First-principles data

Mo2C [Pbcn], point defect S(i), host C forced off its site and replaced there by S, exposed to 1 bar H2S + 1 bar H2, compound formation suppressed by PBEsol on rescaled r²SCAN geometries (remark: not checked against measurements; the lowest interstitial has a host atom off its site, which may take a high barrier to reach; in the undisturbed crystal it would dissolve less, bind to vacancies more strongly and perhaps move faster) => log10 of the equilibrium concentration of dissolved S in atoms per host atom at 100 °C -42.6, log10 of the equilibrium concentration of dissolved S in atoms per host atom at 400 °C -24.8, log10 of the equilibrium concentration of dissolved S in atoms per host atom at 800 °C -16.4
RuO2 [P42/mnm], point defect S(i), P_H2S = P_H2 = 1 bar, solid solution only, compounds not considered by PBEsol on rescaled r²SCAN geometries (remark: not checked against measurements; run without spin, though r2SCAN would give the crystal moments) => log10 of the equilibrium concentration of dissolved S in atoms per host atom at 100 °C -56.9, log10 of the equilibrium concentration of dissolved S in atoms per host atom at 400 °C -33.0, log10 of the equilibrium concentration of dissolved S in atoms per host atom at 800 °C -21.8